1. polar orthorhombic (Pca21) HfO2 with Al on 18.8% of the cation sites and compensating vacancies on 4.69% of the O sites, stress-free, one quasi-random Hf26Al6O61 cell, uniform polarization reversal with oxygen crossing the cation planes, through Pbcm: DFT-LDA (remark: the same calculation in r2SCAN+rVV10 missed its lab check; the polar phase is strongly distorted; real films switch at far lower fields) intrinsic coercive field from the maximum slope of the switching path, forward 19.1 MV/cm, intrinsic switching field from the maximum slope of the energy path, backward 21.0 MV/cm
2. H-covered Si(001)-2×1, strained by −3.0% in its plane, reaction C (second layer) + Si (top layer) → C (top layer) + Si (second layer) (direct exchange between the top two layers; the two bonded atoms swap places directly, with no adatom or vacancy to help), 2.22 nm² cell: r2SCAN+rVV10 (remark: not checked against measurements) reaction energy -0.19 eV
3. elementary step CHNH2* + * → CNH2* + H* on C54-TiSi2(111) with Si termination: RPBE//rev-vdW-DF2 (remark: not checked against measurements) surface reaction energy ΔE, each adsorbate in its own cell 0.42 eV
4. Al substituting for Hf paired with an O vacancy at the 180° domain wall on (010) in polar orthorhombic (Pca2₁) HfO2, with the tetragonal pattern reversed and the polar layers in register, which is locally Pbca, charge +1, defect at (0, 0, 0) and (0.25, -0.25, 0.25) of the non-polar parent's cell, 3-fold O site, one defect per 53 Å² of wall: r2SCAN on r2SCAN+rVV10 geometries (remark: not checked against measurements; uncorrected for its images' field, which can attract the wall) trapping energy of the defect at the domain wall, positive if attractive -0.004 eV, absolute energy difference between the two domains 0.001 eV
5. molybdenum (space group Im-3m), pair of C atoms occupying interstitial sites, 108-site supercell, 1.48 Å apart, sharing no host neighbours, each C beside 4 Mo: r2SCAN meta-GGA (remark: not checked against measurements; the interaction reaches far, so further shells and periodic images may matter) binding energy E_b (positive values indicate an attractive interaction) -1.724 eV
6. cubic (B1) GaN with 2.08% cation-site Be and 2.08% anion-site O substitution, stress-free, one quasi-random Ga47BeN47O cell: r2SCAN+rVV10 (remark: this method missed its lab check) energy relative to the wurtzite-type (B4) structure 877.5 meV per formula unit
7. [Ga(CH3N5)(OH)(H2O)4]2+ in water, octahedral, singlet, ligand bound by 1 ring N, protonated at ring N; ligand, in any protonation state: 5-aminotetrazolate: B3LYP-D4/C-PCM with 12 explicit outer waters mean Ga–N_ring bond distance 2.077 Å, mean Ga–O(hydroxo) distance 1.905 Å, mean Ga–O(H2O) bond length 2.037 Å, number of hydrogen bonds accepted from the solute by outer-shell water molecules 8, number of HOH···solute hydrogen bonds from the outer waters 2
8. antipolar orthorhombic (Pbca) ZrO2 doped with 6.25 cat.% Ce, clamped to the polar phase's (001) plane at -1% biaxial strain, in its own lowest orientation, one quasi-random Zr30Ce2O64 cell: r2SCAN+rVV10 mean atomic charge of Ce from Bader analysis 2.41 e, mean atomic charge of Zr from Bader analysis 2.69 e, mean atomic charge of O from Bader analysis -1.34 e
9. ordered Hf0.5Zr0.5O2 (space group Pc), point defect O_i, polar orthorhombic phase, Hf and Zr in alternate (001) planes, charge -2: r2SCAN meta-GGA atoms-in-molecules (AIM) charge of one oxygen atom 2.7 Å from the defect's center -1.36 e, average Bader charge of 2 O atoms 2.8 Å from the defect center -1.33 e, atoms-in-molecules (AIM) charge of one zirconium atom 2.9 Å from the defect's center 2.67 e, atoms-in-molecules (AIM) charge of one hafnium atom 3.1 Å from the defect's center 2.65 e, atoms-in-molecules (AIM) charge of one zirconium atom 3.2 Å from the defect's center 2.66 e, atoms-in-molecules (AIM) charge of one oxygen atom 3.3 Å from the defect's center -1.36 e
10. antipolar orthorhombic (Pbca) Hf0.5Zr0.5O2 with Gd on 6.25% of the cation sites, Sc on 6.25% of the cation sites and compensating vacancies on 3.12% of the O sites, stress-free, one quasi-random Hf14Zr14Gd2Sc2O62 cell: HSE06 on r2SCAN+rVV10 geometries (remark: not checked against measurements; 4f levels left out) calculated energy band gap (counting any defect levels) 5.31 eV
11. IrF3 adsorbed on the Ir(211) surface: RPBE//rev-vdW-DF2 (remark: the same calculation in rev-vdW-DF2 missed its lab check; some starts fell apart, so it may be short-lived) adsorbate binding energy (negative = attractive) -3.16 eV, formation energy with Ir(s), HF(g) and H2(g) as reference states 1.76 eV
12. clean In2O3(111) surface of the bixbyite phase, reaction In* + HfCl4(g) → [1 Hf in In's place, with 1 Cl adsorbed]* + InCl3(g) at a top In atom (originally bonded to 5 O), 1.78 nm² cell: HSE06-D3(BJ)//r2SCAN+rVV10 (remark: not checked against measurements) conversion reaction energy -2.31 eV
13. Si(100)-(2×1):F with one F on each dimer atom, etch step (*O)(*Si)(*SiF)SiF + F(g) → (*Si)(*SiF)SiF2 + *O• (F• breaking the Si-O back bond, from the Si side; O inserted in one of its back bonds), 1.18 nm² cell: HSE06-D3(BJ)//r2SCAN+rVV10 with a ωB97M-V cluster correction (remark: not checked against measurements; other bonds change too) energy of the product relative to the separated reactants -2.74 eV
14. a free-standing (111) film of 5 cation layers cut from polar orthorhombic (Pca21) ZrO2, polar axis c, with 1 HF taken up on each face per 46 Å² cell: r2SCAN+rVV10 (remark: not checked against measurements; it may have no barrier to the lower form; only metastable) mean d(M–O_4c) at the P⁺ surface 2.22 Å, average Bader charge of 4-fold coordinated O on the positive polar surface -1.36 e, mean metal–OH distance for OH bonded to 2 metal atoms at the positive polar face 2.16 Å, average QTAIM charge of OH with 2 cation neighbors at the surface with positive polarization charge -0.67 e
15. bare (0001) face of ruthenium, reaction [C2H3O2]* + Ru(dmbd)(CO)3 → [C2H3O2]Ru(dmbd)(CO)2* + CO (Ru(dmbd)(CO)3 = tricarbonyl(2,3-dimethylbutadiene)ruthenium) at a full inhibitor layer of acetic acid (bound by AcOH → C2H3O2* + ½ H2; 7.6 per nm²), less one molecule per cell,, 1.57 nm² cell: rev-vdW-DF2//r2SCAN+rVV10 (remark: not checked against measurements) overall reaction energy, separated reactants to separated products 1.55 eV
16. Al(acac)(CH3)2* → Al(CH3)2* + acac* on the Al/Co-terminated CoAl(110) surface, acac: acetylacetonate: optB88-vdW//rev-vdW-DF2 (remark: the same calculation in rev-vdW-DF2 missed its lab check; the program warned about an electronic state; only an estimate, as no saddle converged) activation barrier relative to the adsorbed reactant 1.03 eV, energy of the activated complex relative to the reactant in the gas phase -0.78 eV
17. one Ni atom on free-standing monolayer 1H-MoS2 with Re in place of one Mo: rev-vdW-DF2 on r2SCAN+rVV10 geometries (remark: not checked against measurements) permeation barrier across the sheet, referenced to the landing site 2.98 eV
18. low quartz (silicon dioxide), point defect O_i, net spin 1 μB at charge -1 and 0 μB at charge -2, in a metastable form at charge -1: DD-r2SCAN (-1/-2) charge transition level above the VBM 6.20 eV, (-1/-2) charge transition level below the CBM 4.38 eV
19. a free-standing (001) film of 6 cation layers cut from polar orthorhombic (Pca21) HfO2, polar axis c, 1×2 cell, with 2 × (OH⁻ added on the positive face and H⁺ added on the negative face), doped with 2 Sc for Hf and 1 O vacancy per 52 Å² cell, dopants in the middle layers: LDA on r2SCAN+rVV10 geometries (remark: not checked against measurements) solution energy (taking up bixbyite Sc2O3 and giving off monoclinic HfO2) 0.111 eV per Sc
20. β-Si3N4(0001) with 6.0 NH2 and 6.0 NH per nm², band of the free N-H stretch of weakly hydrogen-bonded NH2 bonded to Hf and Si (one mode per cell) at the reacting site before the step N-HfCl3* + NH3 → N-HfCl2(NH2)* + HCl (earlier: HfCl4 binds at N-H and loses Cl as HCl), 1.5 nm² cell: r2SCAN+rVV10 (remark: such values missed their lab check in r2SCAN+rVV10) harm. freq. 3473 cm⁻¹, ν̃_harm with H replaced by ²H 2543 cm⁻¹
21. SiBCN glass (H atomic fraction 8%, model stoichiometry Si28B24N54C8H10), one Kr atom, at one cell's bottleneck, in a ring of 5 Si, 4 B, 1 C and 8 N atoms, centred 1.68 Å from the nearest atom of the undisturbed glass, closest contact Kr to H 1.94 Å: r2SCAN on r2SCAN+rVV10 geometries (remark: not checked against measurements; the glass is a bond-switching model) permeation barrier (highest point on the lowest-barrier path through the glass, relative to the free gas) 1.41 eV, activation energy for diffusion, from the most stable site to the top of the easiest path through the glass 1.40 eV
22. gas-phase ion-pair formation e⁻ + guan → (CH3)2NC(N)NCH(CH3)2⁺ (rearranged) + iPr⁻ + e⁻, parent molecule: the neutral radical of the N,N'-diisopropyl-2-dimethylamidoguanidinato ligand: PBE0-D3(BJ)//ωB97X-D3(BJ) (remark: not checked against measurements) thermodynamic threshold (T = 0 K) 8.27 eV
23. amorphous In-Zn oxide (In:Zn = 5:1), O atom (bonded to 3 In and 1 Zn at 2.07 to 2.26 Å), defect-free, quenched sample 1: HSE06 on r2SCAN geometries (remark: such values missed their lab check; a learned potential made the glass) C_Q(¹⁷O) 2.92 MHz
24. gas-phase dissociative ionization e⁻ + SiEt(OMe)2 → Si(OMe)2 + C2H5⁺ + 2 e⁻: PBE0-D3(BJ)//ωB97X-D3(BJ) (remark: not checked against measurements) thermodynamic threshold (T = 0 K) 9.78 eV